Formula; Symmetry; Case; Functional; Remark; Result
a-In–Ga–Zn–O with cation ratio In:Ga:Zn = 1:4:1; -; "O atom (bonded to 2 Ga and 1 Zn; 3.80 Å from the defect) at interstitial H (charge -1; as a hydroxyl; nearest metals Zn at 2.4 Å, Ga at 2.5 Å, In at 2.6 Å, Zn at 2.7 Å and Zn at 2.7 Å)"; r2SCAN; "not checked against measurements; a learned potential made the glass; it may ionize in a larger cell; metals trap two of the electrons, and in HSE06 such forms are almost never as stable as charge +1; without the cell's charged background, about 0.2 eV higher per unit of positive charge; with the core hole its sign may differ"; "initial-state O 1s core-level binding energy shift relative to the O average in the defect-free film -0.19 eV; ΔE_B(O 1s, initial state) with respect to the same site in the defect-free cell -0.07 eV"
tetragonal BaTiO3; -; Ag_Ti, μ_i = μ_i(pure element) for every species; r²SCAN with HSE06 band edges; "the perfect host is probably unstable at 0 K; not checked against measurements"; "defect formation enthalpy with the Fermi energy at midgap 10.28 eV; preferred defect charge q with the electron chemical potential at mid-gap -2 e"
tetragonal rutile SnO2; -; Os_Sn, charge +3, spin 1/2, about D2h symmetry; PBEsol on HSE06 geometries; -; "N↑ − N↓ summed over all O atoms 0.38 electrons; N↑ − N↓ summed over all Os atoms 0.54 electrons; N↑ − N↓ summed over all Sn atoms 0.07 electrons"
amorphous InZnO_x (In/Zn = 1/1); -; "In atom (bonded to 5 O; 3.86 Å from the defect) at an O vacancy (charge 0; the missing O was bonded to 3 In; nearest metals In at 2.0 Å, In at 2.3 Å, In at 2.6 Å, Zn at 3.2 Å and Zn at 3.3 Å)"; LAK on r²SCAN geometries; "such values missed their lab check, which had only other elements; a learned potential made the glass; it may ionize in a larger cell"; ¹¹⁵In quadrupolar coupling constant C_Q -283 MHz
carbon-doped polar orthorhombic Hf0.5Zr0.5O2 (space group Pca2_1), C on 1.56% of anion sites, compensating V_O on 1.56% of O sites; -; σ = 0, Hf16Zr16CO62 SQS (one configuration), monodomain, direction 1 = longest axis, direction 3 = +P defined from the fluorite structure; PBEsol; not checked against measurements; "d33 -1.4 pm/V; d31 -2.2 pm/V; d32 -2.0 pm/V; d15 -2.0 pm/V; d24 11.0 pm/V; d33,f (clamped film, along c) -2.69 pm/V"
4H-SiC; P63mc; C on Si's site next to Sc on Si's site, 4H polytype, charge -1, on the Si site with 4 C at 1.88 to 1.89 Å, atom: C with 4 C at 1.60 to 1.71 Å, part of the defect; r2SCAN; -; C Bader charge q (ground state) 0.09 e
interstitial O near the interface of orthorhombic Hf0.5Zr0.5O2(100) on amorphous SiO2; -; 4.8 Å into the amorphous SiO2 from interface 1, bonded to 2 Si at charge 0, bonded to 2 Si at charge -2; TASK; "one site in one model; the defect moves or rebonds away from this site; its depth differs with its charge; the same calculation in HSE06 missed its lab check"; E(0/-2) − E_v, orthorhombic Hf0.5Zr0.5O2 2.26 eV
Ir; Fm-3m; cleavage fracture on a (111) plane decorated with Y_Ir substitutional defects, Y coverage 3.91 atoms nm⁻² or 1 per 4 primitive 1×1 cells, no net cell charge, cleavage through a 2.22 Å interlayer gap; r2SCAN; -; "traction at a rigid opening displacement of 0.25 Å 30.9 GPa; traction at a rigid opening displacement of 0.45 Å 36.4 GPa; traction at a rigid opening displacement of 0.65 Å 34.3 GPa; traction at a rigid opening displacement of 0.9 Å 27.9 GPa; traction at a rigid opening displacement of 1.4 Å 15.0 GPa; traction at a rigid opening displacement of 2.2 Å 4.60 GPa"
ZnTe (F-43m) with Br replacing 3.12% of the Te atoms (5.6×10²⁰ cm⁻³); -; regular array of uncharged dopant atoms, r2SCAN+rVV10-optimized cell of the undoped host, spin-orbit effects omitted; LAK on r²SCAN geometries; "not checked against measurements; the Fermi level is uncertain; the sampled k-points may miss some valleys"; Fermi level relative to the conduction band minimum 0.669 eV
Si-H cleavage by NH2O⁻(aq) in Si(SiH3)F2-H (cluster model for Si); -; with 3 extra explicit water molecules and 1 M etchant, via an associative route; PBE0-D3(BJ)/SMD//B3LYP-D4; this method missed its lab check; "overall free-energy barrier ΔG‡ (25 °C, largest climb from the reactants or any earlier minimum, even an off-pathway one) 52.2 kJ mol⁻¹; lg(k/s⁻¹) per bond from Eyring theory at 25 °C and c(etchant) = 1 mol/L 3.6"
Ru(0001) with no preadsorbed species; -; "band of the bend of CH bonded to two C and Ru (mixed with the C-C stretch of CH bonded to two C and Ru; the 4th highest in wavenumber of 7 such; one mode per cell) at the reacting site after the step C5H5* → C5H4* + H* (earlier: Cp is adsorbed alone), cell area 1.0 nm²"; r²SCAN+rVV10; the product may have lower forms; contribution of the assigned motion to the band 52 %
a-In–Ga–Zn–O with cation ratio In:Ga:Zn = 2:1:2; -; "In atom (bonded to 5 O; 3.11 Å from the defect) at an O vacancy holding one H (charge +1; as H on metal; the missing O was bonded to 2 Ga and 1 Zn; nearest metals Ga at 1.7 Å, Zn at 2.1 Å, Ga at 2.8 Å, Zn at 2.9 Å and In at 3.4 Å)"; r2SCAN; "not checked against measurements; a learned potential made the glass; includes a lasting rearrangement of the glass; without the cell's charged background, about 0.2 eV higher per unit of positive charge; with the core hole its sign may differ"; "initial-state In 1s core-level binding energy shift relative to the In average in the defect-free film 0.20 eV; ΔE_B(In 1s, initial state) with respect to the same site in the defect-free cell -0.04 eV"